With GGA-PBEsol, we obtain for the Σ = 9 (114) symmetric tilt boundary about [1-10] in bcc molybdenum decorated with interstitial hydrogen (one H atom per 0.21 nm² of boundary, pulled along its normal at 0 K with the lateral lattice held, 36-site bicrystal 4.5 Å across at its narrowest with boundaries 14 Å apart, strain counted from the clean bicrystal's length, tension positive) a normal stress (at 0% strain) of -1.6 GPa, a normal stress (at 3% strain) of 10.0 GPa, a normal stress (at 6% strain) of 18.2 GPa, a normal stress (at 9% strain) of 24.7 GPa, a normal stress (at 12% strain) of 29.1 GPa and a normal stress (at 13.5% strain) of 30.2 GPa.

With PBEsol ΔSCF on r2SCAN+rVV10 geometries, we obtain for a C atom (in C6H15InN; bonded to 3 H and N; one of 2 alike) of reacted (3-dimethylaminopropyl)dimethylindium (split into C6H15InN (on O) and CH3 (on In)) on bare amorphous InGaZnO4 (coverage 0.86 per nm²) (remark: its lab check passed, but had no case like this; one small patch, and a learned potential made the glass; other products may be lower) a core-level C 1s binding energy (from the vacuum level of the adsorbate-free surface, calibrated to one measured line) of 291.56 eV.

Calculations on Si-terminated fluorite NiSi2(111) with 8.0 O atoms per nm², deposited at random and annealed (mean of 2 samples, cut with its top layer 0.78 Å above the next (Ni) layer, 151 Å² surface cell) with r²SCAN yield a mean Ni-O bond length between added atoms and the substrate of 2.07 Å and a mean Si-O bond length between added atoms and the substrate of 1.66 Å.

Calculations on gaseous AsEt (name: ethylarsenic) with r2SCAN-D4//ωB97X-D3(BJ) (remark: not checked against measurements) yield a vertical ionization energy of 8.66 eV, a vertical electron affinity of 0.72 eV, an adiabatic electron affinity of 0.79 eV and an anion vertical detachment energy of 0.77 eV.

Calculations on gaseous LiH (name: lithium hydride) with r2SCAN-D4//ωB97X-D3(BJ) (remark: not checked against measurements) yield a vertical ionization energy of 7.96 eV, an adiabatic ionization energy (the cation is in loosely held pieces) of 7.59 eV and a vertical electron affinity of 0.36 eV.

With harmonic transition-state theory on rev-vdW-DF2, we obtain for CH3C(CH2)NC* dissociation to CH2C(CH2)NC* + H* on the NiSi(111) surface exposing both Ni and Si (remark: this method missed its lab check on barriers; the surface itself rearranges; the barrier may be far too high, as the path may not begin at the reactant's lowest pose) a log10 of the forward rate constant in s⁻¹ (200 °C) of 0.3, a log10 of the forward rate constant in s⁻¹ (300 °C) of 2.6 and a log10 of the forward rate constant in s⁻¹ (400 °C) of 4.2.

Calculations on wurtzite Al0.67Sc0.33N:Be (12.5% of cation sites) with compensating N vacancies (4.17% of N sites) (stress-free, one quasi-random Al26Sc16Be6N46 cell, uniform polarization reversal through the layered hexagonal structure) with HSE06 on r2SCAN+rVV10 geometries yield a calculated band gap (at the transition state) of 1.55 eV.

With HSE, we obtain for La_{In} in bixbyite In2O3 (C2-symmetric In site, neutral) an on-site force constant of La (softest direction) of 12.6 eV/Å², an on-site force constant of La (intermediate direction) of 16.5 eV/Å² and an on-site force constant of La (stiffest direction) of 19.5 eV/Å².

Calculations on pseudomorphic Zn on clean Ti-terminated TiN(111) with r2SCAN+rVV10 yield a biaxial misfit strain (positive if stretched) (against its own hcp (0001)) of 15.1 % and a biaxial misfit strain (positive if stretched) (against fcc (111) at the same volume per atom) of 9.8 %.

Calculations on randomly distributed Lu vacancies in Al2Lu in Fd-3m (5.9 per 100 lattice sites, or 18% of the Lu sites, atoms at rest, averaged over directions) with LDA + Kubo-Greenwood on PBEsol geometries (remark: not checked against measurements) yield a residual resistivity of 90.2 μΩ cm and a residual resistivity per defect concentration of 15 μΩ cm per % of sites.

Calculations on interstitial C in α-Al2O3 in R-3c (charge 0, C1 symmetry, local vibrational mode: the 2nd highest of 2, an asymmetric Al-C-Al stretch) with RPBE at r2SCAN's lattice (remark: its lab check passed, but had no case like this) yield a harmonic wavenumber of 960 cm-1.

With r2SCAN-D4//ωB97X-D3(BJ), we obtain for gaseous Ga(NCO)3 (name: tris(isocyanato)gallium) (remark: not checked against measurements) a vertical ionization energy of 10.50 eV, an adiabatic ionization energy of 10.56 eV, a vertical electron affinity of 0.52 eV, an adiabatic electron affinity of 2.23 eV and an anion vertical detachment energy of 3.48 eV.

With LAK with a full core hole on r2SCAN geometries, we obtain for an O atom (neighbours Ga at 1.84 Å (which has 5 O), Zn at 1.98 Å (4 O), In at 2.11 Å (5 O), In at 2.35 Å (6 O)) in amorphous In-Ga-Zn oxide (In:Ga:Zn = 1:1:2) (defect-free, quenched sample 3, 1 eV broadening, energy scale calibrated to ZnO's measured peak) (remark: such values missed their lab check; a learned potential made the glass) an onset of the O K-edge absorption (where the cross-section reaches 0.25 Mb) of 532.30 eV, a centroid of the O K-edge absorption (over 528 to 548 eV) of 538.77 eV, a peak energy of the O K-edge absorption (1st of 2 peaks) of 535.6 eV and a peak energy of the O K-edge absorption (2nd of 2 peaks) of 542.0 eV.

With optB86b-vdW on r2SCAN geometries, we obtain for Co_{Al} in Al3Sc in Pm-3m (remark: not checked against measurements) a solution energy (against bulk Co and bulk Al) of 0.08 eV.

Calculations on pyridine adsorbed on Si0.5Ge0.5(100)-(2×1), with one H on each dimer atom (coverage 0.82 per nm², intact) with r2SCAN+rVV10 (remark: one random arrangement of the alloy) yield a net Bader charge on the adsorbate of 0.00 e and a vacuum level shift on adsorption of -0.74 eV.

Calculations on a free-standing 0.48 nm diameter [100] nanowire of RuAl in Pm-3m (4 atoms per repeat, as Al2Ru2, 300 K, current along the wire) with PBEsol on rescaled r2SCAN geometries (remark: not checked against measurements) yield a ballistic conductance (Fermi level shifted by -0.2 eV) of 4.97 G₀, a ballistic conductance (Fermi level shifted by -0.1 eV) of 4.16 G₀, a ballistic conductance (Fermi level shifted by +0.1 eV) of 3.20 G₀ and a ballistic conductance (Fermi level shifted by +0.2 eV) of 3.01 G₀.